Calculated properties

We ran r2SCAN on Y2Mg3In4 (Cmce) and found that its interband ε2 at 0.5 eV is 87, its interband ε2 at 0.75 eV is 46, its interband ε2 at 1 eV is 42, its interband ε2 at 1.25 eV is 38, its interband ε2 at 1.5 eV is 30 and its interband ε2 at 2 eV is 22.

When Sc2RuIn (P4/mmm) is calculated with r2SCAN, the interband ε2 at 0.5 eV is 22, the interband ε2 at 0.75 eV is 24, the interband ε2 at 1 eV is 20, the interband ε2 at 1.25 eV is 21, the interband ε2 at 1.5 eV is 24 and the interband ε2 at 2 eV is 21.

We ran r2SCAN on LaAg4In8 (I4/mmm) and found that its interband ε2 at 0.5 eV is 105, its interband ε2 at 0.75 eV is 77, its interband ε2 at 1 eV is 69, its interband ε2 at 1.25 eV is 52, its interband ε2 at 1.5 eV is 41 and its interband ε2 at 2 eV is 26.

We ran r2SCAN on YScPd4Al2 (P-6m2) and found that its interband ε2 at 3 eV is 11 and its interband ε2 at 5 eV is 7.0.

We ran r2SCAN on Y3AuGa12 (P4/mmm) and found that its interband ε2 at 3 eV is 15 and its interband ε2 at 5 eV is 5.5.

When RhPtSb4 (P21/c) is calculated with r2SCAN, the interband ε2 at 3 eV is 22 and the interband ε2 at 5 eV is 8.2.

We ran r2SCAN on BaIn4Ga (Cmcm) and found that its interband ε2 at 3 eV is 12 and its interband ε2 at 5 eV is 3.0.

When TiNi9As2 (P4/mmm) is calculated with r2SCAN, the interband ε2 at 0.5 eV is 50, the interband ε2 at 0.75 eV is 55, the interband ε2 at 1 eV is 40, the interband ε2 at 1.25 eV is 44, the interband ε2 at 1.5 eV is 57 and the interband ε2 at 2 eV is 26.

When Ca2Ag5Zn (Cmcm) is calculated with r2SCAN, the interband ε2 at 0.5 eV is 104, the interband ε2 at 0.75 eV is 64, the interband ε2 at 1 eV is 41, the interband ε2 at 1.25 eV is 31, the interband ε2 at 1.5 eV is 20 and the interband ε2 at 2 eV is 9.4.

When Sr2Ag5Ga5 (Pmmm) is calculated with r2SCAN, the interband ε2 at 3 eV is 8.7 and the interband ε2 at 5 eV is 4.7.

When MgZrCu (I4mm) is calculated with r2SCAN, the interband ε2 at 0.5 eV is 40, the interband ε2 at 0.75 eV is 30, the interband ε2 at 1 eV is 26, the interband ε2 at 1.25 eV is 18, the interband ε2 at 1.5 eV is 15 and the interband ε2 at 2 eV is 13.

When Sc5MgAu4 (P4/mmm) is calculated with r2SCAN, the interband ε2 at 0.5 eV is 68, the interband ε2 at 0.75 eV is 33, the interband ε2 at 1 eV is 16, the interband ε2 at 1.25 eV is 12, the interband ε2 at 1.5 eV is 11 and the interband ε2 at 2 eV is 8.2.

When Ta8Nb3 (C2/m) is calculated with r2SCAN, the interband ε2 at 3 eV is 17 and the interband ε2 at 5 eV is 18.

When Ag2Zn7 (Cmcm) is calculated with r2SCAN, the interband ε2 at 0.5 eV is 76, the interband ε2 at 0.75 eV is 74, the interband ε2 at 1 eV is 39, the interband ε2 at 1.25 eV is 20, the interband ε2 at 1.5 eV is 19 and the interband ε2 at 2 eV is 33.

We ran r2SCAN on Mg3Cu2Ga4 (C2/m) and found that its interband ε2 at 3 eV is 15 and its interband ε2 at 5 eV is 4.0.

We ran r2SCAN on Sr2CoRu3Si4 (P-4m2) and found that its interband ε2 at 0.5 eV is 24, its interband ε2 at 0.75 eV is 29, its interband ε2 at 1 eV is 23, its interband ε2 at 1.25 eV is 18, its interband ε2 at 1.5 eV is 14 and its interband ε2 at 2 eV is 12.

We ran r2SCAN+rVV10 on Au2SnTe3 (P-3m1) and found that its interband ε2 at 3 eV is 11 and its interband ε2 at 5 eV is 3.4.

When Ag6InGa (R-3) is calculated with r2SCAN, the interband ε2 at 0.5 eV is 76, the interband ε2 at 0.75 eV is 84, the interband ε2 at 1 eV is 57, the interband ε2 at 1.25 eV is 34, the interband ε2 at 1.5 eV is 23 and the interband ε2 at 2 eV is 13.

When Fe2IrSi (F-43m) is calculated with r2SCAN, the interband ε2 at 3 eV is 10 and the interband ε2 at 5 eV is 9.8.

We ran r2SCAN on SrSn3 (R-3m) and found that its interband ε2 at 0.5 eV is 76, its interband ε2 at 0.75 eV is 64, its interband ε2 at 1 eV is 59, its interband ε2 at 1.25 eV is 55, its interband ε2 at 1.5 eV is 43 and its interband ε2 at 2 eV is 25.

We ran r2SCAN on Zr2Rh3Cu4 (C2/m) and found that its interband ε2 at 3 eV is 23 and its interband ε2 at 5 eV is 11.

We ran r2SCAN on Ta6Zn7 (R-3m) and found that its interband ε2 at 3 eV is 15 and its interband ε2 at 5 eV is 9.3.

When HfCoRhCu (Pmmm) is calculated with r2SCAN, the interband ε2 at 3 eV is 22 and the interband ε2 at 5 eV is 8.8.

When TaNb2Al2 (P4/mbm) is calculated with r2SCAN, the interband ε2 at 3 eV is 16 and the interband ε2 at 5 eV is 11.